Q: What does PBEsol+D3(BJ) give for ε-Cu3Sn [Pmmn] (+4.5% shear strain between [010] and [100])?
A: The D(E) averaged from about 0.2 eV below to about 0.2 eV above E_F is 0.267 states/eV per atom.

Task: estimate the rigid-ion Morse (force field) result for Sc2O3 [R-3].
Answer: relative total energy (R-3c phase taken as zero) 97.79 meV atom⁻¹